First-principles data

Within SCAN, a (100)-oriented surface of GeSi<sub>5</sub> (Pmn2<sub>1</sub>) (7.7 Å film, hydrogen-capped) (remark: doubtful: it includes the strain energy of another functional's geometry) is found to have a surface energy relative to the bulk and H2 molecules of 0.155 J/m².